crystal  symmetry  system  experiment  method  remark  result
FeCoNi (001) surface  P2/m  6.1 Å slab  -  vdW-DF  -  net magnetic moment μ 1.73 Bohr magnetons per atom
SnPtS₄  P2/m  isolated sheet, 2 monolayers  -  LDA  -  CBM depth below vacuum 5.14 eV
Ta2W4C3N3  Cm  -  -  PET-OMat-S (machine-learned potential)  -  shear sound speed (polycrystalline) 3.970 km/s; Debye temperature derived from elastic moduli 594.0 K
InGaZnO4  R3m  -  InGaZnO4 (R-3m): band gap 3.5 eV (single crystal)  HSE06+D3(BJ)  -  calculated energy gap 3.00 eV
ZnV₂O₆  C2  neutral zinc vacancy, pure-element reservoirs, 36-atom supercell  -  LDA  doubtful: it includes the strain energy of another functional's geometry  defect formation energy 6.73 eV
CoNi₂Si₆ (001) surface  Immm  5.7 Å slab  -  PBEsol  -  average nearest-neighbour interatomic distance 2.305 Å; distance between the top and bottom atomic planes of the slab 3.823 Å; minimum interatomic distance 2.300 Å
HgAs₂O₆ (112̄0) surface  P3̄1m  7.4 Å slab  -  MACE-MPA-0 (machine-learned potential)  -  surface energy σ 0.41 J/m²
GaAl₃PSb₃  Cm  -  -  PBEsol  without LO-TO splitting  highest phonon wavenumber at q = 0 (without LO–TO splitting) 403 cm^-1
Cu₂O  Pn3̄m  neutral copper vacancy, 24-atom host supercell  -  PBE  -  mean outward NN displacement Δr around the defect -0.081 Å; maximum change in position of a host atom 0.081 Å
GeSi₂C₃  Cm  neutral silicon vacancy (site 3 of 4), 36-atom host supercell  -  LDA  -  DOS near EF (about ±0.4 eV) 0.240 states/eV per atom
ordered Mg₀.₄Zn₀.₆O  Cm  neutral magnesium-on-zinc antisite (site 1 of 3), 30-atom host supercell  -  r2SCAN  -  mean outward NN displacement Δr around the defect -0.017 Å; maximum change in position of a host atom 0.018 Å
In₅AlP₆  Pm  arsenic on the phosphorus site (site 3 of 6), 1/12 substitution  -  PBE  -  substitution energy 0.08 eV
Al4PAs3  Pm  -  -  PBEsol  -  mean electronic dielectric constant ε∞ 9.227; polarization-averaged long-wavelength refractive index 3.038
B20 CoSi  P213  (001) surface, 11.1 Å film  -  PBEsol  doubtful: it includes the strain energy of another functional's geometry  surface energy σ 2.27 J/m²
LaPt₂Si₂ (110) surface  P4/nmm  8.5 Å slab  -  r2SCAN+SOC  doubtful: it includes the strain energy of another functional's geometry  surface energy σ 1.28 J/m²
GaAlNP  Pmm2  neutral gallium vacancy, 32-atom host supercell  -  PBEsol  doubtful  DOS near EF (about ±0.4 eV) 0.160 states/eV per atom